Calculated properties

[PBEsol+DMFT] Li3RhO4 (Cmmm) (remark: not the ground state): calculated bandgap energy = 0.00 eV
[MS-B86bl] Ba2IrZnO6 (Fm-3m), at 6 GPa (remark: not the ground state; doubtful: the gap is so narrow that the bands may be crossed or inverted): calculated bandgap energy = 0.06 eV
[HSE] tetragonal Cs2CdO2 (I4/mmm): calculated bandgap energy = 3.02 eV
[r2SCAN+rVV10] Sn2Te2Se (C2/m): calculated bandgap energy = 0.00 eV
[sX-LDA] trigonal Al6NP5 (P3m1): calculated bandgap energy = 0.96 eV
[GGA-PBEsol] monoclinic Sr2MgTeO6 (C2/m), on the lattice of Sr2PdTeO6: calculated bandgap energy = 1.97 eV
[TASK] tetragonal LaScO2S (P4mm): calculated bandgap energy = 4.35 eV
[LAK] monoclinic In2HfBr2I4 (C2/m): calculated bandgap energy = 2.37 eV
[HSE] Na2PbHgCl6 (R3): calculated bandgap energy = 3.36 eV
[HSE] hexagonal Ru2Rh (P6_3/mmc): calculated bandgap energy = 0.00 eV
[DFT-LDA] orthorhombic MgCu2SiSe4 (Pmn2_1): calculated bandgap energy = 0.77 eV
[GGA-PBEsol] orthorhombic AlB2As2Sb (Imm2), on the lattice of GaB2As2Sb: calculated bandgap energy = 0.00 eV
[evGW@r2SCAN] orthorhombic BP (Fmm2): calculated bandgap energy = 0.74 eV; vs experiment: BP (adamantine, F-43m): band gap 2.0 eV (300 K)
[GLLB-SC] SrMg2AsBi (P3m1): calculated bandgap energy = 1.50 eV
[rSCAN] cubic MgScPdIn (F-43m): calculated bandgap energy = 0.00 eV
[r²SCAN] rhombohedral LiCa2AgBr6 (R3), +4.5% uniaxial strain along [1-100]: calculated bandgap energy = 3.80 eV
[HSE] B2AsP (Cm): calculated bandgap energy = 1.76 eV
[HSE] trigonal AlNbMo4 (P-3m1): calculated bandgap energy = 0.00 eV
[GGA-PBEsol] MgSnSeO6 (P312): calculated bandgap energy = 1.72 eV
[rSCAN] orthorhombic PtPbSeTe (Pmn2_1): calculated bandgap energy = 0.00 eV
[HSE] tetragonal WPd3 (I4/mmm), on the lattice of NbPd3: calculated bandgap energy = 0.00 eV
[r²SCAN] rhombohedral Zn2SnSiO6 (R3), +1.2% biaxial strain in the (11-20) plane: calculated bandgap energy = 2.68 eV
[HSE] trigonal InBNP (P3m1): calculated bandgap energy = 0.72 eV
[HSE] hexagonal YAlGe (P-6m2): calculated bandgap energy = 0.00 eV